Crystal & Space group & Case & Method & Theoretical E$_{g}$ [eV] \\
\hline
cadmium zinc oxide (CdZn$_{5}$O$_{6}$) & C222 & same cell size and shape as MgZn$_{5}$O$_{6}$ & RS-DDH+SOC & 2.41 \\
zirconium platinum silicide (Zr$_{2}$PtSi$_{2}$) & Immm & - & HSE12 & 0.00 \\
TlAsF$_{4}$ & C2 & - & GGA-PBEsol & 4.40 \\
cesium beryllium arsenide (Cs$_{4}$BeAs$_{2}$) & R$\bar{3}$m & - & HSE & 1.50 \\